surface reaction Al(CH3)2Cl* + ZrBr4* → Al(CH3)2BrCl* + ZrBr3* on an Al-terminated (110) slab of D0_23 ZrAl3 by rev-vdW-DF2 (remark: the saddle is only one stage's, and another may be higher; a much lower path may exist; DFT didn't follow the whole path) → zirconium-bromine distance in the activated complex (bond being broken) 2.71 Å, transition-state Al–Br distance for the bond being formed 3.14 Å, imaginary frequency of the transition state (magnitude, rigid slab) 143 cm⁻¹, net QTAIM charge on the adsorbate in the transition state -1.26 e, ZPE(TS) − ZPE(reactant state) 0.01 eV